DFT results

Task: estimate the r2SCAN+rVV10 result for the band of the O-H stretch of weakly hydrogen-bonded OH bonded to Si (2 modes per cell) at the reacting site before the step O-H* + O-HfBr3* → (O)2HfBr2* + HBr (earlier: HfBr4 binds at O-H and loses Br as HBr) on amorphous SiO₂ surface carrying 4.1 × 10¹⁴ OH/cm² (1.5 nm² cell) (remark: not checked against measurements; one small patch, and a learned potential made the glass).
Answer: absolute IR intensity A per cell (E-field perpendicular to the surface) 260 km/mol